First-principles data

We ran r2SCAN on r2SCAN+rVV10 geometries on intact adsorbed Hf(NEt2)4 on OH-terminated m-HfO2(-111) (terminal OH: 2.3 nm⁻², bridging OH: 2.3 nm⁻²) (adsorbed at an areal density of 0.57/nm²) (remark: at best metastable, as a reacted form is lower) and found that its ΔE_vac relative to the adsorbate-free surface is -0.16 eV. When intact adsorbed Ta(NtBu)(NEt2)3 on clean α-Al2O3(0001) (adsorbed at an areal density of 0.73/nm²) is calculated with r2SCAN on r2SCAN+rVV10 geometries (remark: partly dissociated, with a bond stretched by over 18%), the ΔE_vac relative to the adsorbate-free surface is -0.80 eV.